Calculated properties

We ran RPBE on N at the Σ13 (510)[001] symmetric tilt grain boundary in fcc Cu (one solute atom per 0.98 nm²) (remark: the same calculation in r2SCAN missed its lab check) and found that its segregation energy at the most stable site, relative to an interstitial site in bulk Cu (negative = favorable segregation) is -0.84 eV.